DFT-r2SCAN gives Ti2NiPd6 [Fmmm] an interband ε2 at 0.5 eV of 54, an interband ε2 at 0.75 eV of 39, an interband ε2 at 1 eV of 42, an interband ε2 at 1.25 eV of 44, an interband ε2 at 1.5 eV of 40 and an interband ε2 at 2 eV of 29. DFT-r2SCAN predicts that CrMo₄Ta₃ [P4/mmm] has a C_abs/V of a small sphere in water (400–700 nm) of 12 μm²/μm³ and a C_abs/V of a small sphere in water (700–1350 nm) of 3.9 μm²/μm³.